Simulation summary

- reaction Ir(EtCp)(CO)2* → Ir(cyclo[C(CHCH3)CHCHCHCH])(CO)2* + H* on Ir(111): harmonic transition-state theory on RPBE//rev-vdW-DF2 (remark: an adsorbate's ring lies on the surface, and has nearly left its metal) log10 k_f(200 °C) in s⁻¹ 8.1, log10 k_f(300 °C) in s⁻¹ 9.0, log10 k_f(400 °C) in s⁻¹ 9.7, base-10 logarithm of the per-site reverse rate constant in s⁻¹ at 300 °C and unit coverages 4.7
- Si52N56H16 supercell representing Si-rich amorphous SiN:H with 13 at% H, reaction Si-N + HCl → Si-Cl + H-N of one molecule with one Si-N bond, typical-bond average, N = 3: rev-vdW-DF2 on r2SCAN+rVV10 geometries (remark: barely checked against measurements; the glass is a bond-switching model; probably about 0.2 eV too low, to judge by coupled cluster on molecules; many such bonds gave no path; at some sites the attacked bond doesn't fully break; at some sites a higher saddle may lie on the way) E_TS (vs. free gas + empty glass) 1.73 eV, activation energy relative to the molecule's lowest-energy state next to the bond 1.51 eV